Crystal	Space group	System	Theory	Rhodium Bader net charge at a total defect charge of 0 [e]
BiSbTe₃	#10	Bi-site Rh (Rh(Bi)), alloy with an ordered atomic arrangement	r²SCAN+rVV10	-0.01